{"compound": "Cu3Sn", "space_group": "P63/mmc", "system": "Cu(Sn)⁰, 24-atom cell, Cu-rich", "method": "r²SCAN+SOC", "remark": "doubtful: it includes the strain energy of another functional's geometry", "defect formation enthalpy ΔHf [eV]": 0.45}